tetragonal Fe3Pd2 in P4/mmm, tetragonal by r2SCAN → E_f -0.1 eV per atom
monoclinic Cu11Zn3GeS15 in Cm, monoclinic by r2SCAN → bulk modulus B_0 86 GPa
hexagonal TaFeB in P-62m, hexagonal by r2SCAN → net magnetic moment μ 0.1 Bohr magnetons per atom
orthorhombic TiCoB in Pnma, orthorhombic by r2SCAN → modulus of elasticity in shear 136.4 GPa, Young modulus 345 GPa
In2AsP in P-4m2, (001) surface by r²SCAN+rVV10 → surface energy σ 1.0 J/m^2
Ag2FeSnS4 in I-4, (123) surface by r2SCAN (remark: may be polar) → surface energy σ 0.4 J/m^2
rhombohedral MgNi3O7 in R-3c, rhombohedral by r2SCAN → net magnetic moment μ 0.0 Bohr magnetons per atom
hexagonal BaZn(BO3)F in P-6, hexagonal by r2SCAN → static relative permittivity 10
cubic Th3PoO8 in Pm-3m, cubic by HSE06 → computed band gap 3.6 eV
cubic SbBr4 in Fd-3m, cubic by r²SCAN+rVV10, from the Fermi surface → mean plasma energy ħω_p 2.24 eV
orthorhombic CaSn4Te5 in Imm2, orthorhombic by r²SCAN+rVV10 → modulus of elasticity in shear 27 GPa, Young modulus 66 GPa
tetragonal ZnGaAlHfN4 in I-4, tetragonal by HSE06 → net magnetic moment μ 0.0 Bohr magnetons per atom
tetragonal Li2MgCdBi2 in P-4m2, tetragonal, gap: G0W0, wavelength: 365, period: 100, width: 30, height: 150 by r²SCAN+rVV10 with the gap of G0W0 from r²SCAN, with independent particles → film n at 365 nm 4.13, imaginary part of the film's refractive index at 365 nm 2.27
orthorhombic TbReCo(103) surface in Imma, orthorhombic by r2SCAN → surface energy σ 2.0 J/m^2
Zr2Ta3C4O in R-3m by r2SCAN → ρ 11.23 g/cc, E_hull (compound itself excluded from the hull) 86 meV atom⁻¹, crystal binding energy relative to isolated atoms 8.05 eV per atom, DOS at E_F 0.34 per eV per atom
monoclinic Na3YSi6O15 in C2/m, monoclinic by r2SCAN → mean atomic volume 13 Å^3/atom